According to GGA-PBEsol, RuOsB4 in Pmm2 has a bulk modulus B of 317 GPa. At the PBE+SOC level, the (100) Nb2GeSe surface in Imm2 (6.9 Å thick film) shows a DOS near E_F (about ±0.2 eV) of 0.869 states/eV per atom. According to LDA, L12 FeNi3 (remark: doubtful) has a DOS near E_F (about ±0.4 eV) of 0.973 states/eV per atom. According to r²SCAN, the (110) PdCs2F6 surface in Fm-3m (12.6 Å thick film) (remark: doubtful: it includes the strain energy of another functional's geometry) has a surface energy σ of 0.15 J/m^2.